r2SCAN meta-GGA run on Al13Au9Y4 (space group P-6m2) finished: wavelength (dip in reflectance) = 530 nm, reflectance (dip in reflectance) = 48 %
r2SCAN meta-GGA run on AuZr3C2 (space group P63/mmc) finished: wavelength (dip in reflectance) = 450 nm, reflectance (dip in reflectance) = 44 %
r2SCAN meta-GGA run on InPd3La2Ge4 (space group P-4m2) finished: wavelength (dip in reflectance) = 660 nm, reflectance (dip in reflectance) = 47 %
r²SCAN+rVV10 run on Ta2IrTe6 (space group C2/m) finished: wavelength (dip in reflectance) = 640 nm, reflectance (dip in reflectance) = 32 %